* tetragonal Co4Y3B4C3 (space group I4/mmm): r2SCAN D(EF) 0.43 per eV per atom
* orthorhombic AlGaAg2Ba (space group Imm2): r2SCAN D(EF) 0.33 per eV per atom
* Hf4GeN2 (space group Cmcm): r2SCAN D(EF) 0.37 per eV per atom
* ScCu8 (space group I4/mmm): r2SCAN D(EF) 0.36 per eV per atom